PBE predicts that Cu4AgCo (space group Cm, no. 8) has a net spin moment of 0.25 μB per atom.
RPBE+D3 gives CuCdO2 (space group P3m1, no. 156) (+1.6% uniaxial strain along [0001]) a net spin moment of 0.17 μB per atom.
PBE predicts that AlNi2Sc2 (space group P4/mbm, no. 127) has a net spin moment of 0.00 μB per atom.
PBEsol gives CrTaN2 (space group P-6m2, no. 187) (at 6 GPa) a net spin moment of 0.15 μB per atom.
AM05 predicts that HfCoLa2O6 (space group P4/mmm, no. 123) has a net spin moment of 0.04 μB per atom.
PBE predicts that Pt3Co3Fe2 (space group Fmmm, no. 69) has a net spin moment of 1.49 μB per atom.
PBE predicts that PdCoFe2 (space group P4/mmm, no. 123) (-0.5% biaxial strain in the (001) plane) has a net spin moment of 1.90 μB per atom.
r²SCAN gives VBa3O4F (space group I4/mcm, no. 140) a net spin moment of 0.22 μB per atom.
PBE+U gives MnNi2Sr7O12 (space group C2, no. 5) a net spin moment of 0.23 μB per atom.
Measurements on CrTe (P63/mmc) find a saturation moment per atom of 1.2 μB. PBEsol gives hexagonal CrTe (remark: not the ground state) a net spin moment of 0.00 μB per atom.
AM05 predicts that KTi2TaO6 (space group P4mm) (at 5 GPa) (remark: not the ground state) has a net spin moment of 0.14 μB per atom.
PBE gives Mn3Co3Pt2 (space group P4mm) (+2% biaxial strain in the (001) plane) (remark: not the ground state) a net spin moment of 2.11 μB per atom.